DFT results

Zr2CSi [Pmmn], at 3 GPa | r2SCAN | distance from C to its farthest first-shell neighbor 2.568 Å | relative change in volume ΔV/V0 -1.918 %
Ta5TiC3Si3 [Cm], -1.5% biaxial strain in the (001) plane | PBEsol | distance from C to its farthest first-shell neighbor 2.384 Å | out-of-plane strain ε⊥ for the (001) orientation 1.684 %
Mo2C [Pbcn, No. 60], -1% biaxial strain in the (001) plane | LDA | distance from C to its farthest first-shell neighbor 2.090 Å | out-of-plane strain ε⊥ for the (001) orientation 0.817 %
Ti5Mo2C3N4 [Imm2], +1.5% biaxial strain in the (100) plane | PBEsol | distance from C to its farthest first-shell neighbor 2.202 Å | out-of-plane strain ε⊥ for the (100) orientation -0.924 %
Nb2TaCN2 [Imm2, No. 44], -1.5% biaxial strain in the (001) plane | r2SCAN | distance from C to its farthest first-shell neighbor 2.163 Å | out-of-plane strain ε⊥ for the (001) orientation 1.421 %
PbSi3CGe3 [Pmm2, No. 25], -1% biaxial strain in the (100) plane | PBEsol | distance from C to its farthest first-shell neighbor 2.033 Å | out-of-plane strain ε⊥ for the (100) orientation 0.796 %
TaTiC2 [C2/m, No. 12], +2.25% uniaxial strain along [001] | r2SCAN | distance from C to its farthest first-shell neighbor 2.270 Å | ⟨ε⊥⟩ -0.443 %
ordered Ta0.75Nb0.25C [Cmmm, No. 65], -2% uniaxial strain along [010] | PBE | distance from C to its farthest first-shell neighbor 2.259 Å | ⟨ε⊥⟩ 0.282 %
Si8C3Ge5 [Cm], +2.4% biaxial strain in the (001) plane | PBEsol | distance from C to its farthest first-shell neighbor 2.155 Å | out-of-plane strain ε⊥ for the (001) orientation -3.888 %
Nb3ZrHfCN4 [Imm2, No. 44] | PBE | distance from C to its farthest first-shell neighbor 2.270 Å
PbSi3C [C2/m], at 4 GPa | rev-vdW-DF2 | distance from C to its farthest first-shell neighbor 1.552 Å | relative change in volume ΔV/V0 -6.111 %
CrVTi4C4 [C2/m, No. 12], -2.4% biaxial strain in the (001) plane | LDA | distance from C to its farthest first-shell neighbor 2.045 Å | out-of-plane strain ε⊥ for the (001) orientation 1.236 %
Ti2CN [Pmm2, No. 25], +1.6% uniaxial strain along [010] | r2SCAN | distance from C to its farthest first-shell neighbor 2.195 Å | ⟨ε⊥⟩ -0.293 %
GeSiCSn [Cm], -0.75% biaxial strain in the (001) plane | r2SCAN | distance from C to its farthest first-shell neighbor 1.854 Å | out-of-plane strain ε⊥ for the (001) orientation 0.428 %
MnNb4C2S4 [P2/m, No. 10], +2% uniaxial strain along [100] | PBEsol | distance from C to its farthest first-shell neighbor 2.248 Å | ⟨ε⊥⟩ -0.447 %
SnCO4 [Cc, No. 9], -1% biaxial strain in the (001) plane | PBEsol | distance from C to its farthest first-shell neighbor 1.426 Å | out-of-plane strain ε⊥ for the (001) orientation 0.575 %
Cu4SiCO6 [C2], at 2 GPa | PBE | distance from C to its farthest first-shell neighbor 1.324 Å | relative change in volume ΔV/V0 -4.124 %
Ti8CN3 [P2/m], +4.5% uniaxial strain along [010] | r2SCAN | distance from C to its farthest first-shell neighbor 2.138 Å | ⟨ε⊥⟩ -0.926 %
W3MoC4 [Imm2], +0.75% uniaxial strain along [100] | PBEsol | distance from C to its farthest first-shell neighbor 2.194 Å | ⟨ε⊥⟩ -0.164 %
Zn6B2C3O3 [Pmm2, No. 25], at 9 GPa | PBE | distance from C to its farthest first-shell neighbor 2.493 Å | relative change in volume ΔV/V0 -11.21 %
W2CrCN2 [Amm2, No. 38], -1% uniaxial strain along [100] | PBEsol | distance from C to its farthest first-shell neighbor 2.154 Å | ⟨ε⊥⟩ 0.204 %
Nb3CN2 [C2/m, No. 12], +2.4% uniaxial strain along [001] | r2SCAN | distance from C to its farthest first-shell neighbor 2.207 Å | ⟨ε⊥⟩ -0.710 %
Nb2Ti3C2N3 [Imm2, No. 44], -2.25% biaxial strain in the (001) plane | r2SCAN | distance from C to its farthest first-shell neighbor 2.175 Å | out-of-plane strain ε⊥ for the (001) orientation 1.744 %
GeSn2C2 [Imm2], at 0.5 GPa | rev-vdW-DF2 | distance from C to its farthest first-shell neighbor 1.888 Å | relative change in volume ΔV/V0 -0.853 %
Si3CGe2 [Imm2, No. 44], +1.5% biaxial strain in the (001) plane | PBEsol | distance from C to its farthest first-shell neighbor 2.066 Å | out-of-plane strain ε⊥ for the (001) orientation -1.284 %
PbGeCO6 [P2], at 7.5 GPa | PBE | distance from C to its farthest first-shell neighbor 1.392 Å | relative change in volume ΔV/V0 -10.71 %
Ge9C [Cm, No. 8], +1.5% biaxial strain in the (010) plane | PBEsol | distance from C to its farthest first-shell neighbor 2.194 Å | out-of-plane strain ε⊥ for the (010) orientation -0.701 %
Ti2NbTa3C6 [C2, No. 5], at 10 GPa | PBE | distance from C to its farthest first-shell neighbor 2.230 Å | relative change in volume ΔV/V0 -3.115 %
Ta3CN2 [Imm2, No. 44], +2% biaxial strain in the (001) plane | PBEsol | distance from C to its farthest first-shell neighbor 2.187 Å | out-of-plane strain ε⊥ for the (001) orientation -1.369 %
WTaC2 [Pmm2, No. 25], +1% biaxial strain in the (001) plane | r2SCAN | distance from C to its farthest first-shell neighbor 2.276 Å | out-of-plane strain ε⊥ for the (001) orientation -0.639 %
WTa2C3 [C2/m, No. 12], -1% biaxial strain in the (001) plane | PBEsol | distance from C to its farthest first-shell neighbor 2.212 Å | out-of-plane strain ε⊥ for the (001) orientation 0.795 %
TiCrCN [Pmmm, No. 47] | PBE | distance from C to its farthest first-shell neighbor 2.124 Å